Computed values

According to LDA, Ti in I4/mmm has a N(E) within ~0.2 eV of EF of 2.038 states/eV per atom and a mean Fermi velocity ⟨vF⟩ of 3.073 10⁵ m/s.

At the PBEsol level, TiAs in Fm-3m (lattice fixed to that of ZrAs) (remark: without LO-TO splitting) shows a highest phonon wavenumber at q = 0 (without LO–TO splitting) of 189 cm^-1.

According to PBE, Co8Ni4As4P in I4/m has a unit-cell parameter a of 8.706 angstrom and a lattice constant c of 5.242 angstrom.

According to PBE, SnGeSi2O8 in Amm2 has a conduction-band effective mass of 0.29 mₑ.

According to optB88-vdW, AlBNP in P3m1 has a N(E) within ~0.2 eV of EF of 0.135 states/eV per atom.

According to PBE, WMo in Cmmm has a N(E) within ~0.2 eV of EF of 0.541 states/eV per atom and a mean Fermi velocity ⟨vF⟩ of 7.521 10⁵ m/s.

According to GLLB-SC, delafossite CuRhO2 in R-3m has an orientationally averaged effective hole mass (harmonic average) of 2.248 mₑ.

At the PET-OMat-S (machine-learned potential) level, FeCoB2 in P2_1/m (uniaxial [010] strain of +1.5%) shows a volume of 7.9 Å3/atom.

At the HSE03 level, CdI2-type MgI2 (+1.6% equibiaxial strain in (0001)) shows a theoretical Eg^dir of 4.252 eV.

According to PBE+D2, MoSeTe in P6_3mc ((0001) biaxial strain, ε∥ = +1%, ε⊥ = 0) has an E_strained − E_unstrained of 2.774 meV atom⁻¹ and a half-trace of the in-plane stress tensor (compression negative) of 1.896 GPa.

At the PBEsol level, AgPSe2 in C2/m (remark: doubtful: it includes the strain energy of another functional's geometry) shows a formation energy of 0.01 eV/atom.

At the r2SCAN+D3(BJ) level, Mo2SeTe3 in Pm shows a N(E) within ~0.4 eV of EF of 0.294 states/eV per atom.

At the PBEsol level, ZrMnNi2 in Amm2 shows a N(E) within ~0.2 eV of EF of 0.778 states/eV per atom, a mean Fermi velocity ⟨vF⟩ of 2.567 10⁵ m/s, a spin polarization ratio near the Fermi energy of -8.97 % and a largest atomic spin magnetic moment of 3.389 Bohr magnetons.

According to PBEsol, Fe2IrGa in Fm-3m has a volume of 12.6 Å3/atom.

At the PBE+D3(BJ) level, VPtSe4 in P2/m shows a volume of 20.0 Å3/atom.

At the CHGNet 0.3.0 (machine-learned potential) level, SiGe in Cm (+0.8% biaxial strain in the (001) plane) shows an E_strained − E_unstrained of 0.469 meV atom⁻¹ and a half-trace of the in-plane stress tensor (compression negative) of 0.420 GPa.